Computed values

1. pristine W(110), SiH2I2 adsorbed on a full inhibitor layer of butanethiol (bound by BuSH → C4H9* + S* + ½ H2; 2.7 per nm²), 1.48 nm² of surface per supercell: transition-state theory on optB88-vdW//r2SCAN+rVV10 (remark: not checked against measurements; with estimated vibrations) decadic logarithm of the molecular desorption rate constant in s⁻¹ at 250 °C 11.3, decadic logarithm of the molecular desorption rate constant in s⁻¹ at 400 °C 12.6
2. HBr adsorbed on amorphous Al2O3 with 7.2 F per nm², coverage 0.90 per nm², intact: rev-vdW-DF2//r2SCAN+rVV10 (remark: not checked against measurements; one small patch, and a learned potential made the glass; the surface is metastable, as it has a lower form; a bond of the surface opens) E_slab+ads − E_slab − E_ads,free -0.59 eV
3. a-SiO2 (4.1 OH/nm²), reaction O-H* + Ru(EtCp)(dmpd) → O-Ru(EtCp)* + Hdmpd (Ru(EtCp)(dmpd) = (2,4-dimethylpentadienyl)(ethylcyclopentadienyl)ruthenium) at a full inhibitor layer of butylphosphonic acid (bound by BuPO3H2 + OH* → PC4H10O3* + H2O; 3.4 per nm²), less one molecule per cell,, 1.45 nm² of surface per supercell: ωB97M-V//r2SCAN+rVV10 (remark: not checked against measurements; one patch of a glass that a learned potential made; the slab has a lower form) ΔE, separated reactants → adsorbed products 0.56 eV, ΔE_rxn (separated reactants → separated products) 0.69 eV
4. bond cleavage in isolated Si(CF3)Cl3⁻ giving SiCl3⁻ + CF3: ωB97M-V//ωB97X-D3(BJ) (remark: not checked against measurements) D(0 K) 1.54 eV